Calculated properties

Formula, Space group, System, Theory, Remark, Result
"hydroxylated rutile SnO2(110), with 4.7 terminal OH and 4.7 bridging OH per nm²", -, "ordered monolayer of the silanetriol C10H7F17O3Si (O-H* + R-Si(OH)3 → O-Si(OH)2R* + H2O, R = 1H,1H,2H,2H-perfluorodecyl), 3.11 molecules per nm², 2 per cell", BEEF-vdW on rev-vdW-DF2 geometries, this kind of calculation missed its lab check; sensitive to the slab's thickness; such changes were mostly too negative; the silanes aren't cross-linked, "work function shift ΔΦ on coating (vacuum-level step, excluding band bending) 1.06 eV"
gaseous ScEt2(NH2), -, name: amidodiethylscandium, G0W0@ωB97X-D3(BJ)//ωB97X-D3(BJ), not checked against measurements, "binding energy of occupied level 13, counted from the highest, with levels of like energy grouped 19.6 eV; binding energy of occupied level 14, counted from the highest, with levels of like energy grouped 23.9 eV; binding energy of occupied level 15, counted from the highest, with levels of like energy grouped 25.0 eV; binding energy of occupied level 16, counted from the highest, with levels of like energy grouped 37.5 eV"
diffusion of the interstitial N along the coincidence interface of NiAl(110) with Si-terminated 3C-SiC(111), -, "matched at 10:14 surface cells, rotated by 10.9°, SiC strained by 1.4% and -0.6%", GGA-PBEsol, the same calculation in r2SCAN missed its lab check; an idealized interface, segregation energy relative to the same defect in bulk NiAl (negative = favourable) -2.53 eV
GaP, -, "phosphorus interstitial, net spin 1 μB at charge 0 and 0 μB at charge -1", r2SCAN meta-GGA, such energies were too low in their lab check, "Eem for electron capture at q = 0 (vertical, if radiative) 0.58 eV; Franck-Condon photoionization energy for electron release from charge -1 1.11 eV; classical (Franck-Condon) emission energy for radiative hole capture at charge -1 0.73 eV; vertical absorption energy for exciting a valence band electron to the defect at charge 0 1.27 eV"
gaseous ScCp2(SH), -, name: bis(cyclopentadienyl)(sulfanyl)scandium, ωB97X-D3(BJ), -, ZPE 4.900 eV
amorphous indium gallium oxide with an atomic In:Ga ratio of 1:1, -, "O atom (bonded to 2 In and 1 Ga; 2.64 Å from the defect) at an O vacancy holding one H (charge -1; as H on metal; the missing O was bonded to 3 In and 1 Ga; nearest metals Ga at 1.5 Å, In at 2.4 Å, In at 2.4 Å, In at 2.5 Å and Ga at 3.6 Å)", HSE06 on r²SCAN geometries, "such values missed their lab check; a learned potential made the glass; it may ionize in a larger cell; metals trap two of the electrons, and in HSE06 such forms are almost never as stable as charge +1", C_Q (e²qQ/h) of ¹⁷O 5.27 MHz
isolated In atom adsorbed at the B-type ledge of Ag(111) (triangular microfacet geometry), -, -, r²SCAN+rVV10, this method missed its lab check on barriers, "terrace migration energy for hopping, upper terrace 0.041 eV; edge-diffusion activation barrier at the lower step edge (hop mechanism) 0.250 eV; downhill hopping barrier across the step, from the upper edge 0.324 eV; Ehrlich-Schwoebel (ES) barrier, hopping mechanism, as descent saddle minus terrace saddle 0.289 eV; step-descent barrier by exchange, from the upper step edge 0.083 eV; step-edge (Ehrlich–Schwoebel) barrier for interlayer exchange, descent saddle minus terrace saddle 0.049 eV"
"bare Si(100), with buckled dimers (p(2×2))", -, "one impact of a neutral 50 eV Ar atom, incident at 55° from the normal, on a line that passes 1.52 Å from Si 0.7 Å below the top and 1.34 Å from Si 1.4 Å below the top, slab at 0 K, depths below the host's highest atom, negative above it", r²SCAN molecular dynamics, "one trajectory, not a mean", projectile depth at 0.8 fs -3.77 Å; projectile depth at 5 fs -3.40 Å; projectile depth at 9.2 fs -3.03 Å; projectile depth at 13.4 fs -2.66 Å; projectile depth at 17.6 fs -2.29 Å; projectile depth at 21.8 fs -1.92 Å
fluorine incorporated in place of oxygen in a low-density amorphous InGaZnO4 network (mass density 4.75 g/cm³), -, "at an O site originally bonded to Ga at 1.83 Å, Zn at 2.00 Å, In at 2.06 Å", HISS, a learned potential made the glass; not checked against measurements; one site in one model, "Fermi level, counted upwards from the conduction band minimum, at which the ion takes two electrons and parts into a neutral O vacancy and a distant ion (charge +1) -0.23 eV"
monoclinic Ga2O3, -, "lithium–silicon defect pair (Li_Ga–Si_Ga), charge 0, spin 1/2, on the Ga site with 4 O at a mean 1.84 Å and the Ga site with 4 O at a mean 1.84 Å, about C1 symmetry, nucleus: Si with 4 O at 1.60 to 1.67 Å, part of the defect, 4.64 Å from the atom with the most spin", HSE06 hybrid DFT, the isotropic part lacks core polarization, isotropic ²⁹Si hyperfine parameter A_iso 0.08 MHz; axial component b of the ²⁹Si hyperfine tensor (A∥ = a + 2b) -0.13 MHz
corundum (Al2O3), -, "germanium–nitrogen defect pair (Ge_Al–N_O), charge -1, spin 1/2, about C1 symmetry, nucleus: Ge with 1 N at 1.79 Å and 4 O at 1.98 to 2.21 Å, part of the defect and with the most spin", HSE06 hybrid DFT, this charge is never the stable one; the isotropic part lacks core polarization, isotropic component of the germanium-73 hyperfine tensor -1298 MHz; b(⁷³Ge) (hyperfine tensor with A∥ = a + 2b) -11.8 MHz
the second transition state in the aqueous oxidation of the Si-H bond of Si-H on the dimer of a nine-atom cage cut from Si(100) and capped with H (a cluster model of silicon) by H2O2 with NH3, -, "3 further explicit waters, etchant at 1 mol/L, its parts already together, multistep oxidation; at this point: H-O forms, Si-H breaks and O-O breaks", ωB97M-V/SMD//B3LYP-D4, "probably too high, as this functional overestimates saddles with a long O-O bond", WBI(Si–H_leaving) 0.61; IAO partial charge of the central Si 0.42 e; IAO charge on the leaving H -0.08 e
gas-phase protolysis Ti(CH3)2Cp2 + CH3OH → Ti(CH3O)(CH3)2Cp + CpH, -, -, ωB97X-D3(BJ), -, "reacting Ti-C bond length in reactant 1 2.36 Å; Ti–C Mayer bond order in the first reactant (reacting bond) 1.91; Hirshfeld partial charge on the Ti atom of the first reactant 0.34 e; d(H–O) of the reacting bond in the second reactant 0.96 Å; H-O Mayer BO (reacting bond, reactant 2) 0.98"
wurtzite ZnO(10-10) bearing 11.9 F per nm² after fluorination, -, "Cl atom (in Cl4Ta; bonded to Ta; one of 2 alike) of reacted TaCl5 (split into Cl4Ta (on F, O and Zn) and Cl (on Zn)), coverage 0.75 per nm²", r²SCAN+rVV10, "the surface is metastable, as it has a lower form; other products may be lower", d_Cl-Ta 2.27 Å; height h above the top non-H atom of the adsorbate-free slab 2.0 Å
RhSi, Pnma, "calcium diffusion by exchange with a vacancy, on Si's site, paired with a vacancy of Si, axes b < a < c", RPBE on r²SCAN geometries, not checked against measurements; an upper bound; activation energies built on it missed their lab check, "migration barrier Em (∥ [010]) 1.84 eV; upper bound on the migration barrier for three-dimensional diffusion 2.42 eV; highest saddle-point energy for solute jumps, relative to the most stable solute–vacancy pair 0.46 eV"
"clean GaN(0001) 2x2, Ga adatom model", -, "reaction AsH3(g) → AsH2* + H* (dissociative adsorption; AsH2 goes to the Ga rest atom and H to the Ga adatom) at an adatom and the nearest rest atom (bare Ga and bare Ga), 1.05 nm² cell", RPBE//r²SCAN+rVV10, r2SCAN+rVV10 missed its lab check on barriers, energy barrier measured from the adsorbed state 0.56 eV; saddle-point energy relative to the separated reactants 0.32 eV; activation energy for the back reaction 1.26 eV